DFT results

r2SCAN meta-GGA run on orthorhombic OsB₂ (space group Pmmn), -1% biaxial strain parallel to (001) finished: maximum distance from Os to its first-shell neighbors = 2.299 Å, out-of-plane strain normal to (001) = 0.400 %
PET-OMat-S (machine-learned potential) run on CaMg2Au3 (space group P4/mmm) (remark: without LO-TO splitting) finished: highest-frequency Γ mode without LO–TO splitting = 236 cm⁻¹
r2SCAN meta-GGA run on L12 PtMn₃, under uniaxial strain of +1.2% in the [110] direction finished: electronic density of states near the Fermi level (within about 0.2 eV) = 0.535 states/eV per atom, average Fermi velocity = 4.376 10⁵ m/s, spin polarisation near the Fermi level = -43.55 %, largest atomic spin magnetic moment = 4.062 μ_B, strain energy = -4.087 meV per atom, σ (uniaxial, tension positive) = -2.627 GPa; vs observed: unstrained PtMn3 (cubic, Pm-3m): ordered moment = 3 μB (for Mn, 77 K)
r2SCAN meta-GGA run on monoclinic Y₂ZnCu₂Se₅ (space group Cm) finished: lowest zone-center optical phonon frequency (negative if imaginary) = 21.96 cm⁻¹